DFT results

## ZrCu₂Sn₂ intermetallic (space group I4/mmm)
DFT (PBEsol) results
density of states within about 0.2 eV of the Fermi level: 0.404 states/eV per atom
shear modulus (Hill average): 12.69 GPa
Young's modulus (Hill average): 36.63 GPa
elastic constant C11: 116.1 GPa
elastic constant C12: 108.2 GPa
elastic constant C13: 95.35 GPa